{"compound": "gaseous BMeBr⁺", "system": "singlet, cation of: bromo(methyl)boron", "method": "ωB97X-D3(BJ)", "net Hirshfeld charge on the B atom [e]": 0.42, "Hirshfeld charge on the CH₃ ligand [e]": 0.24, "net Hirshfeld charge on the Br atom [e]": 0.34}
{"compound": "HfO2", "space_group": "Pca21", "system": "Si on Hf's site next to Zr on Hf's site, charge -2, C1 symmetry, atom: the defect's Si, with 3 O as neighbours", "method": "r2SCAN", "highest single-atom vibrational wavenumber with all other atoms frozen [cm-1]": 428, "Einstein wavenumber along the intermediate principal axis (all other atoms fixed) [cm-1]": 387, "lowest vibrational wavenumber from the single-atom partial Hessian (all other atoms frozen) [cm-1]": 349}